First-principles data

Task: estimate the Meep, on r²SCAN result for orthorhombic Ti3Mn (space group Immm, #71).
Answer: wire-grid extinction ratio (ER) at λ = 365 nm 37.5 dB and wire-grid transmittance T at λ = 365 nm 66 %

Q: What does Meep, on r²SCAN with the gap of HSE06 give for rock-salt YN (space group Fm-3m)?
A: The wire-grid extinction ratio (ER) at λ = 365 nm is 11.3 dB and the wire-grid transmittance T at λ = 365 nm is 76 %.